{"compound": "PtPd", "space_group": "I4₁/amd", "method": "r2SCAN+rVV10", "theoretical energy gap [eV]": 0.00}